DFT results

Formula & System & Theory & Remark & Binding energy of the W 4f7/2 photoemission line (zero at the Fermi level, calibrated using one measured line) [eV] & W 4f7/2 binding energy shift relative to the substrate peak [eV] \\
\hline
W(110), with half a layer of O in threefold hollows (2×1) & surface W atom (bonded to H, O and 10 W, and to O of the adsorbate; 1.1 Å below the adsorbate-free surface's top heavy atom) beside the adsorbed product of the step MeOH → OMe* + H* (MeOH dissociates at a bond to H), coverage 0.88 per nm² & PBEsol ΔSCF on r²SCAN+rVV10 geometries & its lab check passed, but had no case like this; the product may have lower forms & 31.72 & 0.33 \\